With DFT-LDA, we obtain for YNi<sub>5</sub> (space group P6/mmm, No. 191) a net moment of 0.13 μB per atom.

Calculations on a two-dimensional structure of CrOCl (space group Pmmn, No. 59) (2-layer) with HSE06 hybrid DFT yield a net moment of 1.00 μB per atom.

Calculations on the (1 1 0) surface of CrS<sub>2</sub> (space group I-42d, No. 122) (7.2 Å slab) with DFT (PBE) yield a net moment of 0.67 μB per atom.

With DFT (PBE), we obtain for the (11-20) surface of CoCu (space group P-6m2, No. 187) (3.7 Å slab) a net moment of 0.89 μB per atom.

With HSEsol, we obtain for CdNiCl4 (space group C2/m) a net moment of 0.33 μB per atom.

With rev-vdW-DF2, we obtain for MnGeCl<sub>6</sub> (space group R3, No. 146) a net moment of 0.62 μB per atom.

With r2SCAN meta-GGA, we obtain for CoNiCu<sub>2</sub> (space group Pmmm, No. 47) a net moment of 0.61 μB per atom.

With DFT-LDA, we obtain for VO<sub>2</sub>(R) a net moment of 0.32 μB per atom.

With HSE06 hybrid DFT, we obtain for cubic RbMnF<sub>3</sub> (remark: not the ground state) a net moment of 1.00 μB per atom.

With r2SCAN meta-GGA, we obtain for NbTiO<sub>4</sub> (space group I-4m2, No. 119) a net moment of 0.12 μB per atom.

With DFT-LDA, we obtain for a slab model of the (0001) surface of Co (around 12 Å in thickness) a net moment of 1.62 μB per atom.

Calculations on the (11-20) surface of CrSe (space group P6<sub>3</sub>/mmc, No. 194) (3.7 Å slab) with DFT (PBEsol) (remark: not the ground state) yield a net moment of 1.40 μB per atom.

Calculations on the (1 0 0) surface of FeMoSi<sub>2</sub> (space group P2<sub>1</sub>, No. 4) (9.3 Å slab) with DFT (PBE) yield a net moment of 0.28 μB per atom.

With DFT (PBE), we obtain for the (11-20) surface of CrSi (space group P6<sub>3</sub>/mmc, No. 194) (4.2 Å slab) a net moment of 1.05 μB per atom.

With DFT (PBEsol), we obtain for the (010) surface of Nb2Cr2CN (space group P21/m) (7.6 Å film) (remark: doubtful) a net moment of 0.18 μB per atom.

With DFT (PBEsol), we obtain for Mn<sub>2</sub>FeCoNi<sub>12</sub> (space group I4/mmm, No. 139) a net moment of 1.18 μB per atom.